| Compound | Space group | Case | Theory | Remark | Result |
|---|---|---|---|---|---|
| GaAl2P2As | Cm, No. 8 | - | LAK | doubtful | electron band mass 0.38 m₀ |
| Al2TeSe | R3m, No. 160 | neutral interstitial Li atom, 28-atom supercell, referenced to the pure elements | optB86b-vdW | doubtful: it includes the strain energy of another functional's geometry | E_f -0.21 eV |
| MgSnCdZnO4 | Pmmm, No. 47 | - | MACE-MPA-0 (machine-learned potential) | - | mean atomic volume 12.8 Å^3/atom |
| BaSrTi2O6 | R3m, No. 160 | substitutional Bi on the Ti site (site 2 of 2), 1 out of 8 | DFT (PBEsol) | doubtful | net μ_spin per cell 0.407 μB; maximum local spin moment 0.052 μB |